Within DFT (r2SCAN), AlB2-type BaGa2 is found to have a reflectance (450 nm) of 44 %, a reflectance (550 nm) of 29 %, a reflectance (633 nm) of 33 % and a reflectance (650 nm) of 42 %. tetragonal Ti5CrSb2 (I4/mcm, tetragonal) was studied in DFT (r2SCAN), where its resistivity times mean free path along worst axis equals 37.1 ×10⁻¹⁶ Ω m². Within DFT (r2SCAN), hexagonal Mg3Ru3Ge2Si (P-62m, hexagonal) is found to have a field gradient Vzz (Si) of -1.06 ×10²¹ V/m² and a field gradient's asymmetry (Si) of 0.00. Within DFT (r2SCAN), monoclinic BaGaH4I (C2/m, monoclinic) is found to have an electron mass (along b) of 0.47 m_e, an electron mass (at 6° from the normal to the ab plane) of 0.50 m_e and an electron mass (at 6° from a) of 2.7 m_e. Within r2SCAN+U, trigonal AcCr(PO4)2 (P-3, trigonal) is found to have a hole mass (in the ab plane) of 9.0 m_e and a hole mass (along c) of 2.5 m_e. hexagonal LaRh3Si2 (P6/mmm, hexagonal) was studied in DFT (r2SCAN), where its field gradient Vzz (La) equals 16.1 ×10²¹ V/m², its field gradient's asymmetry (La) equals 0.00, its quadrupole coupling size (La) equals 80.4 MHz, its highest NQR line (La) equals 17.2 MHz, its field gradient Vzz (Rh) equals 2.35 ×10²¹ V/m² and its field gradient's asymmetry (Rh) equals 0.09. Within r2SCAN+rVV10, orthorhombic Ac4IrBr5 (Immm, orthorhombic) is found to have a colour CIELAB (L*) of 50, a colour CIELAB (a*) of 5, a colour CIELAB (b*) of -1 and a colour CIELAB (C*) of 5. Within DFT (r2SCAN), beta-K2SO4-type cesium selenate is found to have a shear modulus of 11.8 GPa, a Young's modulus of 30.5 GPa, a Poisson ratio of 0.29, a density of 4.44 g/cm³, a hydrostatic bulk modulus of 24.5 GPa and a universal anisotropy index of 0.01. Experimentally, it has a density of 4.45 g/cm³. triclinic CuNi2(PO4)2 (P-1, triclinic) was studied in hybrid DFT (HSE06), where its sizes of the largest moments within atomic spheres (Ni) equals 1.72 μB and its sizes of the largest moments within atomic spheres (Cu) equals 0.76 μB. orthorhombic AlPSe4 (P222, orthorhombic) was studied in r2SCAN+rVV10, where its mean Bader basin volume (Al) equals 6.2 Å³, its mean Bader basin volume (P) equals 14.9 Å³ and its mean Bader basin volume (Se) equals 37.1 Å³. Sc2OCl3 (C2/m) was studied in r2SCAN+rVV10, where its electrons per atom (filled shells, Sc 3d) equals 1.4, its band centre from the valence band top (filled shells, Sc 3d) equals -4.38 eV, its electrons per atom (filled shells, O 2p) equals 4.9, its band centre from the valence band top (filled shells, O 2p) equals -6.06 eV, its electrons per atom (filled shells, Cl 3p) equals 5.4 and its band centre from the valence band top (filled shells, Cl 3p) equals -5.23 eV. monoclinic Au6Ge2Sb (C2/m, monoclinic) was studied in DFT (r2SCAN), where its permittivity at 633 nm (ε1) equals -27 and its permittivity at 633 nm (ε2) equals 24.